[DFT-LDA] hexagonal Co10CuPd (P-6m2, hexagonal): net moment = 1.32 μB/atom
[DFT (PBEsol)] cubic MgCo6GaC2 (Fm-3m, cubic): net moment = 0.09 μB/atom
[HSE06 hybrid DFT] tetragonal CuC4N6 (P4_2/mnm, tetragonal): net moment = 0.09 μB/atom
[DFT (PBEsol)] CrHfF6 (I4/mmm), spins alternating (110) planes: net moment = 0.00 μB/atom
[HSE06 hybrid DFT] Mn3PtN (P-4m2): net moment = 0.00 μB/atom
[HISS] tetragonal MgRh4CoGa2 (P4/mmm, tetragonal): net moment = 0.40 μB/atom
[PBEsol+SOC] rhombohedral LiGaMn2O6 (R3, rhombohedral), (0001)-layered antiferromagnetic order: net moment = 0.00 μB/atom
[DFT (PBEsol)] trigonal Co3CuNi2 (P3m1, trigonal), fixed Co3PtNi2 cell: net moment = 1.04 μB/atom
[rMS-RPBEl] trigonal MnAs2Se2 (P-3m1, trigonal): net moment = 0.50 μB/atom
[LDA (VWN)] hexagonal Fe6CoNi (P-6m2, hexagonal): net moment = 2.07 μB/atom
[revTPSS] tetragonal Lu2IrCo (P4/mmm, tetragonal), fixed Sc2IrCo cell: net moment = 0.10 μB/atom
[DFT (PBEsol)] tetragonal RuNi3Cu3 (I4mm, tetragonal): net moment = 0.22 μB/atom